As dangling bond (backed by one As, one Ga and one In) with added H near the interface of Al2O3 on As-terminated In0.5Ga0.5As(001), 0.9 Å beneath the top (001) surface of In0.5Ga0.5As, As-terminated, in contact with Al2O3, interface 1 by hybrid DFT (HSE06) (remark: one site in one model; the carrier is trapped on other atoms nearby; a lower structure may be missing; not checked against measurements) => binding energy (positive if bound) relative to interstitial H 9.1 Å into the In0.5Ga0.5As (Fermi level at the VBM of In0.5Ga0.5As) 1.19 eV